Computed values

[PET-OMAD-S (machine-learned potential)] Au3Cu4 (Imm2, no. 44): lowest ω_opt(Γ) (< 0 if imaginary) = 49.75 cm-1
[WC] rutile MgF2: lowest ω_opt(Γ) (< 0 if imaginary) = 52.16 cm-1
[DFT-r2SCAN] TlCaCl3 (Pm-3m, no. 221): lowest ω_opt(Γ) (< 0 if imaginary) = -42.34 cm-1
[DFT (LDA)] Pb3GeS4 (P4/mmm, no. 123): lowest ω_opt(Γ) (< 0 if imaginary) = -145.9 cm-1
[MACE-MPA-0 (machine-learned potential)] In2AlGaS6 (R3, no. 146): lowest ω_opt(Γ) (< 0 if imaginary) = 67.85 cm-1
[PET-MAD-S 1.6 (machine-learned potential)] SrAgSeH (P4/nmm, no. 129): lowest ω_opt(Γ) (< 0 if imaginary) = 34.13 cm-1
[SevenNet-l3i5 (machine-learned potential)] PtPdSi (P-62m, no. 189), -1% biaxial strain in the (0001) plane: lowest ω_opt(Γ) (< 0 if imaginary) = 37.65 cm-1
[Stillinger-Weber (force field)] Hg3S2Se (P3m1, no. 156): lowest ω_opt(Γ) (< 0 if imaginary) = 42.12 cm-1